Calculated properties

## hydroxylated α-Al2O3(0001), with 15.3 bridging OH per nm², then modified (OH replaced by Cl: 0.7 per nm²), recoil ejection of Cl from the surface, kick along the outward normal to the Cl atom, which has 1 Cl-Al bond to the surface and is outermost, 1.37 nm² cell at 0 K
DFT (r2SCAN) results
interatomic distance in the Cl–Al bond to the surface before momentum transfer: 2.44 Å
pre-kick Bader charge of the kicked Cl: -0.82 e
average net atomic charge (Bader) per Al atom bonded to it before the recoil is applied: 2.49 e